DFT results

Compound	Method	Remark	Interfacial distance [Å]
Ir (111) deposited on B-type pentoxide-type Ta2O5 (111)	r2SCAN+rVV10	-	1.93
Ru(0001) on Ga2O3(010) (β-gallia structure)	r2SCAN+rVV10	the interface didn't stay intact	1.48
Sn (100) deposited on rhombohedral perovskite-type LaAlO3 (10−14)	r2SCAN+rVV10	-	2.16
K (110) deposited on wurtzite-type BeO (11−20)	r2SCAN+rVV10	-	2.93
Al (111) deposited on HfO2 (−111) (baddeleyite type)	r2SCAN+rVV10	-	1.88
Sb(0001) on Si-ended La2SiO5(010) (X1 oxyorthosilicate structure)	r2SCAN+rVV10	-	2.44
Au(111) on MgTiO3(10−14) (ilmenite structure)	r2SCAN+rVV10	-	2.05
Ga (010) deposited on Si-terminated X1 oxyorthosilicate-type La2SiO5 (010)	r2SCAN+rVV10	-	1.66
Pd (111) deposited on Al2O3 (01−12) (corundum type)	r2SCAN+rVV10	-	2.07
Cu (111) deposited on orthorhombic perovskite-type NaTaO3 (120)	r2SCAN+rVV10	-	2.04
Ru (0001) deposited on MnP-type NiGe (011)	r2SCAN+rVV10	-	1.94
CuZn (110) deposited on trigonal boria-type B2O3 (01−11)	r2SCAN+rVV10	-	2.56
Au (111) deposited on fluorite-type CaF2 (111)	r2SCAN+rVV10	-	2.73
TiAl (101) deposited on ZrO2 (−111) (baddeleyite type)	r2SCAN+rVV10	-	1.23
Al (001) deposited on cubic perovskite-type SrVO3 (110)	r2SCAN+rVV10	-	1.37
Pt (001) deposited on litharge-type SnO (001)	r2SCAN+rVV10	-	2.03